{"compound": "Ti_Al at the Σ3 (111)[1-10] STGB in CsCl-type RhAl", "system": "solute at the most compressed Al site of the GB, 1 atom per 0.61 nm²", "method": "DFT-r2SCAN", "remark": "not checked against measurements", "segregation energy relative to a substitutional site in bulk RhAl (negative = favorable segregation) [eV]": -0.18}